DFT results

According to HSE06+D3(BJ), a near-interface Se vacancy with one extra F atom in the a-HfO2/1L WSe2 stack (1L-WSe2 side of interface 1, defect-interface separation 1.6 Å) (remark: one site in one model; shallow levels aren't counted; includes a wider rearrangement of the stack; its depth differs with its charge) has a stable charge state with the Fermi level at the conduction band minimum of monolayer WSe2 of -3 e.